First-principles data

Crystal & System & Method & Calculated band gap [eV] \\
\hline
WS$_{2}$ & nanosheet & HSE06@PBE & 2.49 \\